Tl2SiS3 (space group C2/m) / hybrid DFT (HSE06) / mean bond length between the Tl site and its 7 nearest neighbours 3.429 Å